- ErPt2Au (P4/mmm): r2SCAN meta-GGA formation energy -1.03 eV/atom
- Y8Fe2As9 (C2/m): r2SCAN meta-GGA formation energy -1.51 eV/atom
- Ta5Ni2Ge3 (C2/m): r2SCAN meta-GGA formation energy -0.29 eV/atom
- La2FeRhO6 (P21/c): GGA-PBE formation energy -2.26 eV/atom
- Cs2SiP2 (Ibam): r2SCAN+rVV10 formation energy -0.64 eV/atom
- Pb2MgTeO6 (R3): r2SCANh formation energy -1.60 eV/atom
- BaCdCo2O5 (P4/mmm): r2SCAN+U+rVV10 formation energy -1.54 eV/atom
- NbVCo2Si2 (Pmn2_1): GGA-PBEsol formation energy -0.72 eV/atom